Calculated properties

Cu migration along the hcp Ru (11-22)[1-100] symmetric tilt GB by DFT (PBEsol) (remark: the same calculation in r2SCAN missed its lab check) → ΔE for moving the solute from its most stable bulk Ru site to the segregation site (negative = downhill) -0.27 eV